Computed values

PBEsol run on polar orthorhombic (Pca21) Hf0.25Zr0.75O2 with Ca on 3.12% of the cation sites and compensating vacancies on 1.56% of the O sites, stress-free, one quasi-random Zr24Hf7CaO63 cell, lowest unconstrained path found for polarization reversal in 32 formula units (remark: not checked against measurements) finished: switching barrier Eb = 31.8 meV per formula unit
HSE06 on r2SCAN+rVV10 geometries run on Pca2₁ HfO2 with 6.25% Sc on cation sites and 3.12% H on anion sites, all stresses relaxed to zero, one SQS model Hf30Sc2O62H2, homogeneous (not domain-wall) switching with polar and spacer layers swapped (remark: not checked against measurements; may be too low, as this method's own top may lie elsewhere; another path to the same state is lower) finished: switching barrier Eb = 59.2 meV per formula unit
LDA run on Ti-doped polar orthorhombic Hf0.5Zr0.5O2 (Pca2₁) with Ti on 12.5% of cation sites, (001) film, +2% biaxial strain, Hf14Zr14Ti4O64 SQS cell, homogeneous polarization switching with polar and spacer layers interchanged (remark: not checked against measurements) finished: switching barrier Eb = 4.8 meV per formula unit, E_reversed − E_initial (dopants fixed in place) = -1.6 meV per formula unit, spontaneous polarization Ps (half the switched charge along c) = 45.4 μC cm⁻²
PBEsol run on polar Pca2₁ ZrO2 containing In on 6.25% of cation sites together with compensating O-site vacancies on 1.56% of O sites, (111) film biaxially strained by +2%, one Zr30In2O63 SQS, P reversal in 32 f.u., lowest path found, path unconstrained (remark: not checked against measurements; its saddle is one of uniform reversal) finished: switching barrier Eb = 14.2 meV per formula unit
r2SCAN run on polar orthorhombic (Pca21) HfO2 with La on 6.25% of the cation sites and Ta on 6.25% of the cation sites, (001) film, -2% biaxial strain, Hf28La2Ta2O64 SQS cell, homogeneous polarization switching with polar and spacer layers interchanged (remark: not checked against measurements) finished: switching barrier Eb = 65.3 meV per formula unit, E_reversed − E_initial (dopants fixed in place) = -3.6 meV per formula unit, spontaneous polarization Ps (half the switched charge along c) = 56.3 μC cm⁻²
PBEsol run on polar orthorhombic (Pca21) HfO2 with Si on 3.12% of the cation sites and Ti on 3.12% of the cation sites, stress-free, one quasi-random Hf30SiTiO64 cell, lowest unconstrained path found for polarization reversal in 32 formula units (remark: not checked against measurements) finished: switching barrier Eb = 35.0 meV per formula unit
HSE06 on r2SCAN+rVV10 geometries run on polar orthorhombic (Pca21) HfO2 with Ce on 12.5% of the cation sites, (111) film at -2% biaxial strain, one quasi-random Hf28Ce4O64 cell, uniform polarization reversal through the tetragonal structure (remark: not checked against measurements; the tetragonal structure is distorted) finished: switching barrier Eb = 38.7 meV per formula unit
r2SCAN run on polar orthorhombic (Pca21) HfO2 with Ba on 6.25% of the cation sites and Nb on 12.5% of the cation sites, stress-free, one quasi-random Hf26Nb4Ba2O64 cell, uniform polarization reversal with the polar and spacer layers swapping roles (remark: not checked against measurements) finished: switching barrier Eb = 26.8 meV per formula unit, E_reversed − E_initial (dopants fixed in place) = -11.2 meV per formula unit, spontaneous polarization Ps (half the switched charge along c) = 46.6 μC cm⁻²